First-principles data

## copper ruthenium oxide Cu2Ru3O8 (C2/m)
LDA results
remark: doubtful: it includes the strain energy of another functional's geometry
ΔH_f: -1.16 eV per atom